Formula, Symmetry, System, Theory, Result
C, "Fd-3m, #227", "substitutional Cr, charge -1, spin 1/2, about D2d symmetry, nucleus: C with 4 C at 1.50 to 1.56 Å, 2.57 Å from the atom with the most spin, mean of 8 alike", PBEsol on HSE06 geometries, isotropic ¹³C hyperfine coupling a 3.71 MHz; axial ¹³C hyperfine coupling b (A∥ = a + 2b) 1.36 MHz; net spin on the atom (in its Voronoi cell) 0.004 electrons
beta-SiC, -, "Cu-for-Si substitution, 3C polytype, charge -1, spin 1, about C3v symmetry, nucleus: C with 4 Si at 1.87 to 1.90 Å, 4.8 Å from the atom with the most spin, mean of 3 alike", HSE06, isotropic ¹³C hyperfine coupling a 2.71 MHz; axial ¹³C hyperfine coupling b (A∥ = a + 2b) 0.99 MHz; net spin on the atom (in its Voronoi cell) 0.016 electrons; net s spin on the atom (in its PAW sphere) 0.001 electrons; net p spin on the atom (in its PAW sphere) 0.009 electrons